CCSD(T)//ωB97X-D3(BJ) run on the gas-phase dissociative electron attachment e⁻ + BH2(CF3) → BH(CF3)⁻ + H (remark: not checked against measurements; a ground state's spin is unsure) finished: thermochemical reaction threshold ΔE(0 K) = 3.36 eV